orthorhombic CaRh$_3$Ge$_6$ in Cmcm, No. 63 by r2SCAN meta-GGA → field gradient Vzz (Ca) -1.28 ×10²¹ V/m², field gradient's asymmetry (Ca) 0.34, quadrupole coupling size (Ca) 1.27 MHz, highest NQR line (Ca) 0.268 MHz
Ba5PdAg2 in C2/c by r2SCAN meta-GGA → field gradient Vzz (Pd) 1.57 ×10²¹ V/m², field gradient's asymmetry (Pd) 0.92, quadrupole coupling size (Pd) 25.0 MHz, highest NQR line (Pd) 6.70 MHz, field gradient Vzz (Ag) 3.83 ×10²¹ V/m², field gradient's asymmetry (Ag) 0.98
tetragonal YMg$_2$Sn in P4/mmm, No. 123 by r2SCAN meta-GGA → field gradient Vzz (Y) 0.92 ×10²¹ V/m², field gradient's asymmetry (Y) 0.00, field gradient Vzz (Mg) -1.11 ×10²¹ V/m², field gradient's asymmetry (Mg) 0.68, quadrupole coupling size (Mg) 5.32 MHz, highest NQR line (Mg) 1.48 MHz
orthorhombic Ta$_5$Ru$_6$Cu in Immm, No. 71 by r2SCAN meta-GGA → field gradient Vzz (Cu) -0.36 ×10²¹ V/m², field gradient's asymmetry (Cu) 0.48, quadrupole coupling size (Cu) 1.90 MHz, highest NQR line (Cu) 0.983 MHz
Na3Ba2NpO6 in C2/m by r2SCAN+U → field gradient Vzz (Ba) 14.6 ×10²¹ V/m², field gradient's asymmetry (Ba) 0.60, quadrupole coupling size (Ba) 83.0 MHz, highest NQR line (Ba) 43.9 MHz
triclinic CuNi$_2$SbO$_6$ in P1, No. 1 by r2SCAN+U → field gradient Vzz (Cu) -21.9 ×10²¹ V/m², field gradient's asymmetry (Cu) 0.08, quadrupole coupling size (Cu) 116 MHz, highest NQR line (Cu) 58.3 MHz, field gradient Vzz (Sb) -3.19 ×10²¹ V/m², field gradient's asymmetry (Sb) 0.77
tetragonal ZrWO$_4$ in I4$_1$/amd, No. 141 by r2SCAN+U → field gradient Vzz (O) -3.01 ×10²¹ V/m², field gradient's asymmetry (O) 0.98, quadrupole coupling size (O) 1.86 MHz, highest NQR line (O) 0.495 MHz
monoclinic AsTeSe in C2/m, No. 12 by r2SCAN+rVV10 → field gradient Vzz (As) -8.95 ×10²¹ V/m², field gradient's asymmetry (As) 0.22, quadrupole coupling size (As) 67.3 MHz, highest NQR line (As) 33.9 MHz, field gradient Vzz (Te) 47.1 ×10²¹ V/m², field gradient's asymmetry (Te) 0.11